Simulation summary

| Formula | Symmetry | System | Functional | Remark | Result | experimental value |
|---|---|---|---|---|---|---|
| KMnBiCl6 | P312 | no spin | r2SCAN meta-GGA | doubtful | c lattice constant 6.651 Å | - |
| Cr2Ir | Fd-3m | - | optB88-vdW | - | density of states within about 0.2 eV of the Fermi energy 0.757 states/eV per atom | - |
| TaCo2 | Fd-3m | -4.5% uniaxial strain along [111] | HSE06 hybrid DFT | - | magnetization M 1.41 μ_B/atom | - |
| Ta5Mo | Cmmm | at 8 GPa | r2SCAN-L | - | density of states within about 0.2 eV of the Fermi energy 1.100 states/eV per atom | - |
| AlNbC2 | P4/mmm | - | r2SCAN meta-GGA | - | density of states within about 0.2 eV of the Fermi energy 0.209 states/eV per atom; Fermi-surface average of vF 4.910 10⁵ m/s | - |
| Ta2CrFeRu2 | C2/m | - | r2SCAN meta-GGA | doubtful | cell volume per atom 14.5 Å³/atom | - |
| Na2Zn2GeSn | P-6m2 | - | SevenNet-l3i5 (machine-learned potential) | - | enthalpy of formation -0.10 eV atom⁻¹ | - |
| MnGa2 | I4/mmm | - | PBEsol+DMFT | - | theoretical VBM–CBM gap 0.00 eV | - |
| CH3Cl3Sn | Pnma | +1.2% shear strain between [001] and [010] | PBEsol+D3(BJ) | doubtful | directional harmonic mean hole mass ⟨1/mh*⟩⁻¹ 1.740 mₑ | - |
| Y5ZrZn6 | Immm | - | DFT (PBEsol) | - | cell volume per atom 21.0 Å³/atom | - |
| BaCrF6 | R-3m | spins alternating (10-11) planes | r2SCAN meta-GGA | doubtful: the run may have ended in a false, metastable or unconverged electronic or spin state | ΔE vs. ferromagnetic start 12.37 meV per Cr atom | - |
| ZrTi2W | P4/mmm | - | DFT (PBEsol) | doubtful: two programs disagree under PBEsol | refractive index n (λ = 589 nm) 2.998 | - |
| NiSe2 | P63mc | - | rVV10 | - | density of states within about 0.2 eV of the Fermi energy 0.495 states/eV per atom; VRH shear modulus G 16.57 GPa; VRH-averaged elastic modulus E 45.20 GPa; elastic stiffness constant C11 131.8 GPa; elastic stiffness constant C12 53.91 GPa; elastic stiffness constant C13 29.78 GPa | - |
| Sn2S3 | R-3m | - | HSE06 hybrid DFT | - | theoretical VBM–CBM gap 0.38 eV | Sn2S3 (Pnma): band gap = 1.09 eV |
| AuAgPd2In | R3m | - | HSE06 hybrid DFT | - | density of states within about 0.2 eV of the Fermi energy 0.258 states/eV per atom | - |
| wurtzite-stannite Ag2HgSnSe4 | - | +2% uniaxial strain along [001], other dimensions held | r2SCAN meta-GGA | - | ΔE vs. the undeformed cell 2.743 meV atom⁻¹; σ_uniaxial (tensile > 0) 1.585 GPa | - |